{"formula": "amorphous InGaZnO4 cooled from the melt at 270 K/ps", "case": "O atom (bonded to 1 In, 1 Ga and 2 Zn; 1.99 Å from the defect) at an O vacancy (charge +2; the missing O was bonded to 1 In and 2 Ga; nearest metals Ga at 1.6 Å, Ga at 2.1 Å, In at 2.3 Å, In at 3.3 Å and Zn at 3.6 Å)", "xc": "DFT (r2SCAN)", "remark": "such values missed their lab check; a learned potential made the glass; includes a lasting rearrangement of the glass", "oxygen-17 quadrupolar coupling C_Q [MHz]": -3.04, "asymmetry ηQ of the quadrupole coupling tensor": 0.48}